## PbGe (space group F-43m), (110) surface, 11.4 Å film
LDA results
E_vac − E_F: 4.4 eV